LDA predicts that Al2In2PAs3 in Pmm2 (remark: doubtful: it includes the strain energy of another functional's geometry) has a formation energy of -0.3 eV/atom.
LDA predicts that ordered Sc0.75Ga0.25N in I4/mmm (remark: doubtful: it includes the strain energy of another functional's geometry) has a formation energy of -1.8 eV/atom.
PET-MAD-S 1.6 (machine-learned potential) predicts that TaWMo in Fmm2 has a formation energy of -0.1 eV/atom.
LDA gives Pt2Ni2Ga3Al3 in Pm a formation energy of -0.7 eV/atom.
AM05 gives YAuMg in P-62m (remark: doubtful: it includes the strain energy of another functional's geometry) a formation energy of -0.4 eV/atom.
LDA predicts that In3P2As in P-3m1 (remark: doubtful: it includes the strain energy of another functional's geometry) has a formation energy of 0.0 eV/atom.
PET-OMat-S (machine-learned potential) predicts that HfCoNiSi2 in I-4m2 has a formation energy of -0.7 eV/atom.
PBEsol gives ordered Ta0.5Nb0.5Sb in Imm2 a formation energy of -0.1 eV/atom.
optB88-vdW gives Ni2Al5 in P63/mmc (remark: doubtful: it includes the strain energy of another functional's geometry) a formation energy of -0.4 eV/atom.
MACE-MPA-0 (machine-learned potential) gives AlVC2 in P6_3mc a formation energy of 0.0 eV/atom.
MACE-MPA-0 (machine-learned potential) predicts that a 2D sheet of RuPd4AlI2 in I4/mmm (1 layer) (remark: doubtful: it includes the strain energy of another functional's geometry) has a formation energy of -0.3 eV/atom.
PBEsol predicts that GeSb2Se2Te2 in R-3m has a formation energy of -0.1 eV/atom.
r²SCAN gives AgCu2Sn in P2_1/m (remark: doubtful: it includes the strain energy of another functional's geometry) a formation energy of 0.1 eV/atom.
PBE gives TiNbRu2 in P4/mmm a formation energy of -0.5 eV/atom.
PBE gives ordered WSe1.25Te0.75 in P3m1 (remark: doubtful: it includes the strain energy of another functional's geometry) a formation energy of -0.3 eV/atom.
PBE gives LiAgTaNbO6 in R3 (remark: doubtful: it includes the strain energy of another functional's geometry) a formation energy of -2.3 eV/atom.